Computed values

DFT (PBEsol) run on silicon (001) (clean, 2x1 reconstruction), band of the Sn-H stretch of SnH3 bonded to Ge (one mode per cell) at the reacting site after the step SnH4(g) → SnH3* + H* (at neighbouring atoms of two dimers in one row (bare Ge and bare Ge)), cell area 2.4 nm² (remark: not checked against measurements; the product may have lower forms; rough, from few k-points) finished: IR intensity per cell summed over both in-plane directions = 150 km/mol
BEEF-vdW on rev-vdW-DF2 geometries run on bare (100)-oriented TiN surface, ordered monolayer of the sulfonic acid C6H6O3S (R-SO3H → RSO3* + ½ H2, R = phenyl), packing density 3.2 molecules/nm², 2 per supercell (remark: not checked against measurements) finished: SAM formation energy per molecule vs the unfunctionalized surface and gas-phase precursor (negative if exothermic) = -2.69 eV, work function of the bare surface = 3.14 eV
hybrid DFT (HSE06) run on Ga dangling bond (backed by three N) with added SH near the interface of Al2SiO5 on GaN(0001), interface 1 (Al2SiO5 on Ga-polar GaN(0001)), 0.8 Å into the GaN (remark: one site in one model; a metastable level; a lower structure may be missing; the passivant also bonds to other atoms; a nearby site is lower; a lower state of another sort isn't counted; its depth differs with its charge; this method missed its lab check) finished: thermodynamic charge transition level ε(+1/0) referenced to the GaN valence band maximum = 0.83 eV
HSE06+D3(BJ) run on W vacancy near the h-BN/monolayer WSe2 interface, 3.2 Å deep in single-layer WSe2 (interface 2), Se-coordinated site, CN = 6 (remark: one site in one model; one charge is only metastable; includes a wider rearrangement of the stack; the carrier is trapped on other atoms nearby; not converged with the cell's size; this method missed its lab check) finished: thermodynamic charge transition level ε(-2/-3) relative to the valence band maximum of monolayer WSe2 = 1.89 eV, ε(-2/-3) below the CBM of monolayer WSe2 = -0.14 eV, transition level above valence band of h-BN (-2/-3) = 3.42 eV, transition level below conduction band of h-BN (-2/-3) = 2.11 eV
TASK run on oxygen vacancy complexed with NH in the vicinity of the SiO2/InGaZnO4 interface (both amorphous, model 2), distance from interface 1 into the amorphous SiO2: 1.7 Å (remark: one site in one model; one charge is only metastable; the passivant doesn't stay bonded at the defect; includes a wider rearrangement of the stack; its rebonding leaves an atom further out short of a bond; the same calculation in HSE06 missed its lab check) finished: +4/+3 CTL referenced to the VBM of amorphous InGaZnO4 = -1.27 eV
LAK on r2SCAN geometries run on amorphous In-Zn oxide (In:Zn = 2:1), Zn atom (with a share of the trapped electrons; neighbours O at 1.90, 1.94 and 2.19 Å; nearest metal In at 2.72 Å; 1.76 Å from the defect) at an O vacancy with one H 3.8 Å away (charge -1; as H on metal; the missing O was bonded to 3 In and 1 Zn; the metals nearest to the vacant site are Zn at 1.8 Å, In at 1.8 Å, In at 2.2 Å, Zn at 2.9 Å and In at 3.2 Å) (remark: such values missed their lab check; a learned potential made the glass; it may ionize in a larger cell; metals trap two of the electrons, and in HSE06 such forms are almost never as stable as charge +1) finished: ⁶⁷Zn quadrupolar coupling constant C_Q = 27.2 MHz, EFG tensor asymmetry = 0.57
rev-vdW-DF2 run on pristine Pd(111), ordered monolayer of the amine C8H19N (R-NH2 → RNH2*, R = octyl), packing density 3.81 molecules/nm², 1 per supercell (remark: this kind of calculation missed its lab check; r2SCAN+rVV10's magnetism here may be an artefact) finished: film thickness from the topmost atom of the uncoated substrate to the topmost atom of the monolayer, ignoring hydrogen = 8.7 Å
HSE06 on r2SCAN geometries run on amorphous indium-zinc oxide (1:3 In:Zn), O atom (bonded to 3 In and 1 Zn; 3.85 Å from the defect) at interstitial H (charge -1; as a hydroxyl; nearest metals Zn at 2.5 Å, In at 2.5 Å, Zn at 2.6 Å, In at 2.7 Å and Zn at 2.7 Å) (remark: such values missed their lab check; a learned potential made the glass; it may ionize in a larger cell; metals trap two of the electrons, and in HSE06 such forms are almost never as stable as charge +1) finished: ¹⁷O QCC (C_Q) = -1.84 MHz
PBEsol on rescaled r2SCAN geometries run on cubic tantalum(IV) carbide (TaC) (space group Fm-3m), unsupported Ø 0.61 nm nanowire with [111] axial orientation, made, 20 atoms/cell, cell formula Ta10C10 (remark: not checked against measurements) finished: per-atom excess energy E_exc vs. bulk (0 K) = 1.770 eV per atom, surface excess energy based on nominal area at 0 K = 3.90 J m⁻²
r2SCAN+rVV10//rev-vdW-DF2 run on RuOF4(ads) → RuOF3(ads) + F(ads) on Ru(0001) at a NH precoverage of 7.9 nm⁻², surface cell area 1.02 nm² (remark: the same calculation in rev-vdW-DF2 missed its lab check on clean surfaces' barriers; the barrier may be too high, as the path starts above the reactants' lowest state; the layer rearranges into a higher form than its reference, and a lower one may exist) finished: ETS − E(gas-phase reactant) = -4.27 eV, change in transition-state energy from the clean surface, with both energies relative to the gas = 0.83 eV
DFT (r2SCAN) run on glassy In2O3, O atom (bonded to 4 In; 3.50 Å from the defect) at an O vacancy (charge 0; the missing O was bonded to 4 In; nearest metals In at 1.9 Å, In at 2.0 Å, In at 2.4 Å, In at 2.5 Å and In at 3.6 Å) (remark: such values missed their lab check; a learned potential made the glass; it may ionize in a larger cell) finished: ¹⁷O QCC (C_Q) = -2.85 MHz, EFG tensor asymmetry = 0.66
HSE06 on r2SCAN+rVV10 geometries run on polar orthorhombic (Pca21) ZrO2 with Gd on 12.5% of the cation sites and compensating vacancies on 3.12% of the O sites, (001) film at +2% biaxial strain, one quasi-random Zr28Gd4O62 cell, uniform polarization reversal with the polar and spacer layers swapping roles (remark: a more distorted form of the stress-free polar phase is lower; 4f levels left out) finished: computed band gap (at the transition state) = 5.01 eV